DFT results

crystal & symmetry & case & theory & result \\
\hline
TiNbPtSi$_3$ & Amm2 & - & DFT-PBEsol & density 7.564 g/cm³; mean distance to the nearest neighbour 2.496 Å; lattice constant a 3.501 Å; lattice constant b 3.436 Å; lattice constant c 15.33 Å; mean distance from the Nb site to its 14 nearest neighbours 2.933 Å \\
ordered MnIr$_2$Ga$_{0.5}$Al$_{0.5}$ & P4/mmm & - & DFT-PBEsol & density 14.98 g/cm³; mean distance to the nearest neighbour 2.595 Å; lattice constant a 4.244 Å; lattice constant c 6.004 Å; mean distance from the Mn site to its 8 nearest neighbours 2.599 Å \\
ordered Si$_{0.25}$Ge$_{0.75}$ & R3m & - & DFT-r2SCAN & density 4.633 g/cm³; mean distance to the nearest neighbour 2.417 Å; lattice constant a 3.965 Å; lattice constant c 38.85 Å; mean distance from the Si site to its 4 nearest neighbours 2.415 Å \\
AuAlSnSe4 & I-4 & - & DFT-HSE06 & density 5.779 g/cm³; mean distance to the nearest neighbour 2.460 Å; lattice constant a 5.897 Å; lattice constant c 10.88 Å; mean distance from the Sn site to its 4 nearest neighbours 2.555 Å \\
Pd$_3$PtNi$_6$ & Cm & ordered, space group Cm, 41% unlike pairs & DFT-r2SCAN & density 11.41 g/cm³; mean distance to the nearest neighbour 2.496 Å; lattice constant a 15.37 Å; lattice constant b 5.325 Å; lattice constant c 6.341 Å; β of the conventional cell 103.6 ° \\
Cs4BiPO5 & Cm & - & DFT-r2SCAN & density 4.941 g/cm³; mean distance to the nearest neighbour 2.239 Å; lattice constant a 10.54 Å; lattice constant b 6.902 Å; lattice constant c 8.026 Å; β of the conventional cell 101.2 ° \\
ordered Sn$_{0.5}$Ge$_{0.5}$ & P6$_3$mc & - & DFT-r2SCAN & density 5.526 g/cm³; mean distance to the nearest neighbour 2.649 Å; lattice constant a 4.318 Å; lattice constant c 7.120 Å; shortest distance from Sn to another atom 2.649 Å \\
Na$_3$Mg$_4$Y & P4/mmm & - & DFT-PBEsol & density 1.912 g/cm³; mean distance to the nearest neighbour 3.304 Å; lattice constant a 3.304 Å; lattice constant c 20.29 Å; mean distance from the Na site to its 14 nearest neighbours 3.604 Å \\